Computed values

Formula	System	Method	Remark	Result
Si at the coincidence interface of Cu(111) with Ti(0001)	most stable site, one solute atom per 0.66 nm², matched at 4:3 surface cells, rotated by 30°, Ti strained by -0.6% and -0.6%	r²SCAN	an idealized interface, with no sites tried inside the Ti	nearest Cu neighbor distance of the Si solute 2.38 Å; nearest Ti neighbor distance of the Si solute 2.75 Å; V_Vor(Si solute) 12.0 Å³
Si solute at a Σ7 (111) twist boundary in fcc Cu	most stable solute configuration, Γ = 1/1.16 atoms/nm²	r²SCAN	-	nearest Cu neighbor distance of the Si solute 2.43 Å; atoms-in-molecules (AIM) charge of the Si solute atom 0.10 e; V_Vor(Si solute) 11.5 Å³